When Pt incorporated on the Cu sublattice (Pt_Cu) in Nb3Mo3CuAl (space group R3) (site fraction 1/4) is calculated with vdW-DF3-opt1 (remark: doubtful: it includes the strain energy of another functional's geometry), the substitution energy is -1.82 eV.
We ran r2SCAN meta-GGA on Al incorporated on the Zn sublattice (Al_Zn) (14-fold site) in Pd4Zn2GaSn (space group P4/mmm) (site fraction 1/8) and found that its substitution energy is -0.39 eV.